formula & case & method & remark & result \\
\hline
cubic ZnS (F-43m) with Cl on 3.12% of the S sites (8.0×10²⁰ cm⁻³) & periodic array of neutral dopants, at the undoped r2SCAN lattice, no spin-orbit coupling & LAK on r²SCAN geometries & the same calculation in HSE06 missed its lab check; the sampled k-points may miss some valleys & optical gap widening in a charged cell of the undoped host with as many extra electrons and a uniform positive background 1.039 eV; Drude effective mass of the pure host with as many conduction electrons on a homogeneous positive background 0.462 m_0; bare plasma frequency ω$_p$ of the dopant-free host with equally many electrons in jellium 1.54 eV \\
substitutionally Ce-doped MgZnO$_2$ (Pmc21, 12.5% of Mg sites, 2.6×10²¹ cm⁻³) & long-range-ordered alloy, regularly spaced neutral dopants, constrained to the pristine r2SCAN cell, no SO coupling & LAK on r²SCAN geometries & the same calculation in HSE06 missed its lab check & band-filling shift of the absorption edge for as many electrons in the rigid bands of the dopant-free host 1.577 eV; electron optical mass (pristine host, rigid-band model, same carrier concentration) 0.596 m_0; unscreened intraband plasma energy ħω_p of the dopant-free host with the Fermi level rigidly shifted to the same electron density 2.47 eV \\
MgZnO2 (Pmc21) with H on 3.12% of the O sites (1.3×10²¹ cm⁻³) & ordered alloy, periodic array of neutral dopants, site beside 2 Mg and 2 Zn, at the undoped r2SCAN lattice, site symmetry m, no spin-orbit coupling & r2SCAN & the same calculation in HSE06 missed its lab check; another form is close in energy, and other methods may prefer it & band-filling shift of the absorption edge for as many electrons in the rigid bands of the dopant-free host 1.109 eV; electron optical mass (pristine host, rigid-band model, same carrier concentration) 0.506 m_0; unscreened intraband plasma energy ħω_p of the dopant-free host with the Fermi level rigidly shifted to the same electron density 1.90 eV \\
GaAlAs$_2$:C (P-4m2, 6.25% of As sites, [C] = 1.4×10²¹ cm⁻³) & long-range-ordered alloy, regularly spaced neutral dopants, constrained to the pristine r2SCAN cell, no SO coupling & LAK on r²SCAN geometries & the same calculation in HSE06 missed its lab check & ΔE$_{BM}$ (pristine host, rigid-band model, equal hole density) 0.330 eV; hole optical mass from rigid-band filling of the pure host to the same carrier concentration 0.526 m_0; unscreened plasma energy of the undoped host in the rigid-band approximation at the same hole concentration 1.89 eV \\
wurtzite CdS (P63mc) with In on 1.39% of the Cd sites (2.8×10²⁰ cm⁻³) & periodic array of neutral dopants, at the undoped r2SCAN+rVV10 lattice, no spin-orbit coupling & r2SCAN & the same calculation in HSE06 missed its lab check & band-filling shift of the absorption edge for as many electrons in the rigid bands of the dopant-free host 0.768 eV; electron optical mass (pristine host, rigid-band model, same carrier concentration) 0.305 m_0; unscreened intraband plasma energy ħω_p of the dopant-free host with the Fermi level rigidly shifted to the same electron density 1.12 eV \\
F-43m GaSb host with zinc incorporated at 3.12% of the gallium lattice positions (5.5×10²⁰ cm⁻³) & periodically arranged neutral impurities, cell dimensions from r2SCAN+rVV10 for the undoped crystal, no spin-orbit interaction & r2SCAN & the same calculation in HSE06 missed its lab check & ΔE$_{BM}$ (pristine host, rigid-band model, equal hole density) 0.487 eV; hole optical mass from rigid-band filling of the pure host to the same carrier concentration 0.320 m_0; unscreened plasma energy of the undoped host in the rigid-band approximation at the same hole concentration 1.54 eV \\
Zn$_2$SnO$_4$ (P$_{4122}$) with 6.25% of the Zn sites occupied by Mo (1.5×10²¹ cm⁻³) & ordered neutral dopants, site CN = 6 (O neighbors), undoped-host lattice (r2SCAN), w/o SOC & LAK on r²SCAN geometries & the same calculation in HSE06 missed its lab check & band-filling shift of the absorption edge for as many electrons in the rigid bands of the dopant-free host 1.357 eV; electron optical mass (pristine host, rigid-band model, same carrier concentration) 0.466 m_0; unscreened intraband plasma energy ħω_p of the dopant-free host with the Fermi level rigidly shifted to the same electron density 2.14 eV \\
Mo-substituted Zn$_2$SnO$_4$ (P$_{4122}$) (3.12% Zn-site substitution, [Mo] = 7.7×10²⁰ cm⁻³) & ordered neutral dopants, site CN = 6 (O neighbors), undoped-host lattice (r2SCAN), w/o SOC & r2SCAN & the same calculation in HSE06 missed its lab check & band-filling shift of the absorption edge for as many electrons in the rigid bands of the dopant-free host 0.963 eV; electron optical mass (pristine host, rigid-band model, same carrier concentration) 0.399 m_0; unscreened intraband plasma energy ħω_p of the dopant-free host with the Fermi level rigidly shifted to the same electron density 1.63 eV \\
F-43m ZnSe host with sodium incorporated at 3.12% of the zinc lattice positions (6.9×10²⁰ cm⁻³) & periodic neutral impurities, r2SCAN lattice of the undoped host, spin-orbit coupling neglected & LAK on r²SCAN geometries & the same calculation in HSE06 missed its lab check & ΔE$_{BM}$ (pristine host, rigid-band model, equal hole density) 0.270 eV; hole optical mass from rigid-band filling of the pure host to the same carrier concentration 0.718 m_0; unscreened plasma energy of the undoped host in the rigid-band approximation at the same hole concentration 1.15 eV \\
substitutionally Ce-doped MgZnO$_2$ (Pmc21, 6.25% of Mg sites, 1.3×10²¹ cm⁻³) & long-range-ordered alloy, regularly spaced neutral dopants, constrained to the pristine r2SCAN cell, no SO coupling & TASK on r²SCAN geometries & the same calculation in HSE06 missed its lab check & band-filling shift of the absorption edge for as many electrons in the rigid bands of the dopant-free host 1.032 eV; electron optical mass (pristine host, rigid-band model, same carrier concentration) 0.515 m_0; unscreened intraband plasma energy ħω_p of the dopant-free host with the Fermi level rigidly shifted to the same electron density 1.88 eV \\
F-43m GaSb host with germanium incorporated at 3.12% of the antimony lattice positions (5.5×10²⁰ cm⁻³) & periodically arranged neutral impurities, cell dimensions from r2SCAN+rVV10 for the undoped crystal, no spin-orbit interaction & LAK on r²SCAN geometries & the same calculation in HSE06 missed its lab check & doping-induced increase in optical bandgap 0.429 eV; optical m* for p-type carriers 0.326 m_0; bare plasma frequency ω$_p$ 1.52 eV \\
F-43m ZnTe host with lithium incorporated at 1.56% of the zinc lattice positions (2.8×10²⁰ cm⁻³) & periodically arranged neutral impurities, cell dimensions from r2SCAN+rVV10 for the undoped crystal, no spin-orbit interaction & TASK on r²SCAN geometries & the same calculation in HSE06 missed its lab check & doping-induced increase in optical bandgap 0.198 eV; optical m* for p-type carriers 0.525 m_0; bare plasma frequency ω$_p$ 0.855 eV \\
F-substituted Zn$_2$SnO$_4$ (P$_{4122}$) (1.56% O-site substitution, [F] = 7.7×10²⁰ cm⁻³) & neutral dopants in a periodic supercell, site with 3 Zn and 1 Sn neighbours, lattice fixed at the undoped host's r2SCAN values, site symmetry 1, without spin-orbit coupling & r2SCAN & the same calculation in HSE06 missed its lab check; another form is close in energy, and other methods may prefer it & band-filling shift of the absorption edge for as many electrons in the rigid bands of the dopant-free host 0.963 eV; electron optical mass (pristine host, rigid-band model, same carrier concentration) 0.399 m_0; unscreened intraband plasma energy ħω_p of the dopant-free host with the Fermi level rigidly shifted to the same electron density 1.63 eV \\
Zn$_2$SnO$_4$ (P$_{4122}$) with 6.25% of the O sites occupied by F (3.1×10²¹ cm⁻³) & neutral dopants in a periodic supercell, site with 3 Zn and 1 Sn neighbours, lattice fixed at the undoped host's r2SCAN values, site symmetry 1, without spin-orbit coupling & LAK on r²SCAN geometries & the same calculation in HSE06 missed its lab check; another form is close in energy, and other methods may prefer it & band-filling shift of the absorption edge for as many electrons in the rigid bands of the dopant-free host 1.902 eV; electron optical mass (pristine host, rigid-band model, same carrier concentration) 0.575 m_0; unscreened intraband plasma energy ħω_p of the dopant-free host with the Fermi level rigidly shifted to the same electron density 2.72 eV \\